Calculated properties

Sr2CuAs2O8 (space group C2/m) was studied in r²SCAN+U, where its shortest As–O bond length equals 1.66 Å, its shortest Cu–O bond length equals 1.94 Å and its shortest Sr–O bond length equals 2.45 Å. Within r²SCAN + SOC, Pb2Se4H2 (space group P1) is found to have a magnitude of the valence-band spin splitting of 87 meV, a valence-band spin-splitting coefficient α of 0.98 eV Å and a conduction-band spin splitting of 230 meV. orthorhombic zirconium ruthenium phosphide was studied in DFT (r2SCAN), where its Drude plasma frequency equals 2.92 eV, its vF,rms equals 2.88 ×10⁵ m/s, its ρ·λ equals 17.6 ×10⁻¹⁶ Ω m², its lowest plasma frequency ωp equals 2.59 eV, its maximum plasma frequency equals 3.35 eV and its best-axis ρλ equals 14.4 ×10⁻¹⁶ Ω m². Within DFT (r2SCAN), Rh3TaTi2 (space group P4/mmm) (remark: metallic, and in good metals electrons carry most of the heat) is found to have a bulk-to-shear modulus ratio of 3.29, a P-wave velocity VP of 5.40 km s⁻¹, a speed of sound (transverse waves) of 2.51 km s⁻¹, a mean sound velocity vm of 2.83 km s⁻¹, a Debye temperature (ΘD) of 342 K and a κph,min of 0.95 W/m-K. Within DFT (r2SCAN), tantalum hemicarbide (space group Pbcn) is found to have an ε2 at 3 eV excluding the intraband (Drude) term of 17 and an ε2 at 5 eV excluding the intraband (Drude) term of 11. Within r²SCAN+rVV10, CdBiSe2Br (space group Pnma) is found to have a bulk-to-shear modulus ratio of 2.37, a P-wave velocity VP of 3.07 km s⁻¹, a speed of sound (transverse waves) of 1.59 km s⁻¹, a mean sound velocity vm of 1.78 km s⁻¹, a Debye temperature (ΘD) of 177 K and a κph,min of 0.39 W/m-K. Within DFT (r2SCAN), Sn12YSr3 (space group P4/mmm) is found to have a ΔHf of -0.38 eV per atom. RhSc3Na3O8 (space group R-3m) was studied in DFT (r2SCAN), where its splitting between the top valence band and the next same-spin band equals 0.00 eV.